DFT results

Pd2Ca4N [I4/mmm], N-site P (PN), 1/5 substitution; optPBE-vdW (remark: doubtful: it includes the strain energy of another functional's geometry); substitution energy: 1.35 eV
Zn2HgBeTe4 [I-4], Zn-site In (InZn) (site 2 of 2), 1/10 substitution; HSE06 (remark: doubtful); substitution energy: 1.38 eV
L12 PtNi3 [Pm-3m], Au substituting for Pt, 1 in 8; LDA (remark: doubtful: it includes the strain energy of another functional's geometry); substitution energy: 0.55 eV
Zr3N2 [C2/m], Zr-site Hf (HfZr) (site 1 of 2), 1/21 substitution; r2SCAN+SOC; substitution energy: 0.18 eV
Hf5Ge3 [P63/mcm], Ge-site In (InGe), 1/12 substitution; HSE06; substitution energy: 1.67 eV
Au5YMg4 [P4/mmm], Mg-site Cd (CdMg) (next to 8 Au and 6 Mg), 1/16 substitution; LDA (remark: doubtful: it includes the strain energy of another functional's geometry); substitution energy: 0.80 eV
Heusler Co2MnSi, Co-site Re (ReCo), 1/16 substitution; MACE-MPA-0 (machine-learned potential); substitution energy: 0.91 eV
PbCaF6 [Fm-3m], Pb-site In (InPb), 1/4 substitution; r2SCAN (remark: doubtful); substitution energy: 0.83 eV